Task: estimate the HSE result for Hf2CN4 (space group P-3m1) (+2% uniaxial strain along [0001]).
Answer: mean transverse strain ε$_{trans}$ -0.540 %

Q: What does r2SCAN+rVV10 give for NiCoGa2 (space group P4/mmm)?
A: The ΔE$_{f}$ is -0.3 eV per atom.

Task: estimate the r2SCAN+D3(BJ) result for Cs2MoO2S2 (space group C2/c) (-2.4% biaxial strain in the (001) plane).
Answer: mean atomic volume 27 Å3/atom

Task: estimate the r2SCAN+D3(BJ) result for As2O3 (space group P31c) (at 5 GPa).
Answer: average high-frequency dielectric constant 4.754, mean long-wavelength refractive index 2.180 and refractive index difference n$_{e}$ − n$_{o}$ 0.237
In experiments on As2O3 (claudetite, P21/c) at ambient pressure, the size of the birefringence is 0.14 (greatest minus least index). In experiments on As2O3 (phase not stated) at ambient pressure, the refractive index is 1.93 (at 589 nm, 6-coordinate polymorph).

Q: What does HSE give for Cd1 Mg1 O6 Sn2 (space group #6)?
A: The electron effective mass m* is 0.30 m0.

Task: estimate the HISS result for Ba1 Ge1 N2 (space group #129) (remark: without LO-TO splitting).
Answer: highest phonon wavenumber at q = 0 (without LO–TO splitting) 773 cm⁻¹

Q: What does DFT-LDA give for Mg1 O6 Sr5 (space group #12) (ε$_{biax}$ = +2% in the (100) plane)?
A: The mean atomic volume is 16 Å3/atom.

Task: estimate the r²SCAN result for Cs3 Na2 Rb1 Sb2 (space group #156).
Answer: electron effective mass m* 0.18 m0

Task: estimate the PET-OMat-S (machine-learned potential) result for Mg1 Sc2 Se2 Te2 (space group #1) (remark: without LO-TO splitting).
Answer: highest phonon wavenumber at q = 0 (without LO–TO splitting) 279 cm⁻¹

Q: What does HSE give for Hf1 N3 Sc2 (space group #139)?
A: The lowest q = 0 optical phonon frequency ν$_{opt}$ (minus sign if imaginary) is 183.6 cm⁻¹.

Q: What does PBEsol+DMFT give for CuInNO (space group Pmc21)?
A: The computed band-gap energy is 0.0 eV.

Task: estimate the DFT-LDA result for Au1 Ba2 O4 Tl1 (space group #123).
Answer: mean atomic volume 19 Å3/atom